First-principles data

IrPbTe<sub>4</sub> (P2/m, monoclinic); r2SCAN+rVV10; theoretical density: 9.066 g cm⁻³; mean nearest-neighbour distance: 2.738 Å; cell parameter a: 5.366 Å; unit cell dimension b: 4.112 Å; cell parameter along the c axis: 7.563 Å; interaxial angle β in the conventional cell: 92.92 °
Mg<sub>4</sub>IrNiIn<sub>2</sub> (P-6m2, hexagonal); r2SCAN meta-GGA; DOS within ~0.2 eV of E<sub>F</sub>: 0.531 states/eV per atom; G<sub>H</sub>: 31.23 GPa; VRH-averaged elastic modulus E: 83.16 GPa; c<sub>11</sub>: 149.3 GPa; c<sub>12</sub>: 93.21 GPa; c<sub>13</sub>: 38.82 GPa
Ag<sub>3</sub>Cd<sub>2</sub>PO<sub>6</sub> (C2/m, monoclinic); r2SCAN meta-GGA; E<sub>f</sub>: -1.08 eV/atom
ordered Ge<sub>0.625</sub>Si<sub>0.375</sub> (P-4m2, tetragonal); MS2; calculated minimum direct band gap: 0.833 eV